Q: What does r²SCAN give for Li2Ba2TeO6 [#166]?
A: The hole mass (in the ab plane) is 2.1 m_e and the hole mass (along c) is 3.9 m_e.

Task: estimate the r²SCAN result for Y2Co4InGe3 [#115].
Answer: formation energy -0.37 eV per atom

Q: What does r²SCAN give for CaLaNi4Sn2 [P-6m2]?
A: The states at the Fermi level is 0.62 per eV per atom.

Q: What does r2SCAN shifted to the HSE06 gap give for NaCeP2S6 [#2]?
A: The onset of direct absorption at 1 per μm is 3.63 eV, the calculated onset above band gap is 0.04 eV, the onset of direct absorption at 10 per μm is 5.63 eV, the direct absorption at 589 nm is 0.00 per μm and the efficiency of an ideal solar cell 0.5 μm thick by direct absorption is 0.3 %.

Q: What does r²SCAN give for PtAuAl4 [#123]?
A: The states at the Fermi level per eV per atom of its element (Pt 5d) is 0.16, the states at the Fermi level per eV per atom of its element (Au 5d) is 0.065 and the states at the Fermi level per eV per atom of its element (Al 3p) is 0.36.

Task: estimate the r²SCAN result for Sr2PtP3 [#69].
Answer: interband ε2 (0.5 eV) 9.2, interband ε2 (0.75 eV) 23, interband ε2 (1 eV) 9.7, interband ε2 (1.25 eV) 9.0, interband ε2 (1.5 eV) 10 and interband ε2 (2 eV) 14

Task: estimate the r²SCAN result for La2Mn3Cu9P7 [P-6].
Answer: states at the Fermi level per eV per atom of its element (La 5d) 0.086, states at the Fermi level per eV per atom of its element (La 4f) 0.025, states at the Fermi level per eV per atom of its element (Mn 3d) 0.11, states at the Fermi level per eV per atom of its element (Cu 3d) 0.030 and states at the Fermi level per eV per atom of its element (P 3p) 0.079

Q: What does r²SCAN give for BaRuAl4 [#51]?
A: The resistivity times mean free path along worst axis is 42.8 ×10⁻¹⁶ Ω m².

Task: estimate the r2SCAN+rVV10 shifted to the HSE06 gap result for CsTlSc2Br8 [#148].
Answer: onset of direct absorption at 1 per μm 4.79 eV, calculated onset above band gap 0.12 eV, onset of direct absorption at 10 per μm 4.79 eV, direct absorption at 589 nm 0.00 per μm and efficiency of an ideal solar cell 0.5 μm thick by direct absorption 0.0 %

Q: What does r2SCAN+rVV10 give for Li2TlBiBr6 [#148]?
A: The energy above hull is 33 meV/atom, the cohesive energy is 2.90 eV/atom, the density is 4.63 g/cm³ and the formation energy with spin-orbit coupling is -1.137 eV/atom.

Task: estimate the r²SCAN result for SrMgPtZn2 [#44].
Answer: mean Bader basin volume (Sr) 19.1 Å³, mean Bader basin volume (Mg) 7.5 Å³, mean Bader basin volume (Pt) 32.9 Å³ and mean Bader basin volume (Zn) 23.2 Å³

Q: What does r²SCAN give for PbNbF7 [#11]?
A: The nearest neighbours (Nb–F) is 1.90 Å and the nearest neighbours (Pb–F) is 2.49 Å.

Q: What does r²SCAN give for MnPd3 [#139]?
A: The mean Bader charge (Mn) is 0.97 e and the mean Bader charge (Pd) is -0.32 e.

Q: What does r²SCAN give for LaRh2Zn4 [#136]?
A: The electrons per atom (filled shells, Zn 3d) is 10 and the band centre from the Fermi level (filled shells, Zn 3d) is -7.34 eV.

Task: estimate the r2SCAN+rVV10 result for BaAgCrTe3 [P21/m].
Answer: distance to the next valence band of its spin 0.06 eV

Q: What does r2SCAN+U give for LiSrCrF6 [#149]?
A: The electron density of states mass is 11 m_e, the effective density of conduction states at 300 K is 8.9e+20 per cm³, the distance to the next conduction band of its spin is 0.04 eV, the distance to the conduction bottom of the other spin is 0.86 eV, the hole mass is 33 m_e and the hole density of states mass is 20 m_e.

Task: estimate the r²SCAN result for Zr3Pd2ZnAl3 [#189].
Answer: field gradient Vzz (Al) -2.02 ×10²¹ V/m², field gradient's asymmetry (Al) 0.76, quadrupole coupling size (Al) 7.15 MHz and highest NQR line (Al) 1.97 MHz

Q: What does r2SCAN+rVV10 give for MgZnBi [C2/m]?
A: The resistivity times mean free path along worst axis is 51.3 ×10⁻¹⁶ Ω m².

Task: estimate the r2SCAN+rVV10 result for Tl2BaO2 [#166].
Answer: bulk over shear modulus 2.52, longitudinal sound speed 2.60 km/s, transverse sound speed 1.33 km/s, mean sound speed 1.49 km/s, Debye temperature 157 K and minimum lattice thermal conductivity 0.37 W/(m K)

Task: estimate the r²SCAN result for LiAlCr4S8 [F-43m].
Answer: distance to the next valence band of its spin 0.00 eV

Q: What does r2SCAN+rVV10 give for RbC2N2I3 [#59]?
A: The field gradient Vzz (Rb) is 2.91 ×10²¹ V/m², the field gradient's asymmetry (Rb) is 0.50, the quadrupole coupling size (Rb) is 9.38 MHz, the highest NQR line (Rb) is 4.88 MHz, the field gradient Vzz (C) is -3.24 ×10²¹ V/m² and the field gradient's asymmetry (C) is 0.10.

Q: What does r²SCAN give for LaMg2Al10 [Fmmm]?
A: The resistivity times mean free path along worst axis is 12.9 ×10⁻¹⁶ Ω m².

Task: estimate the r2SCAN+U result for Na5PuO6 [#12].
Answer: magnetic moment 0.08 μB per atom

Task: estimate the r²SCAN result for La2Sc2O [#123].
Answer: quadrupole coupling size (O) 1.52 MHz and highest NQR line (O) 0.455 MHz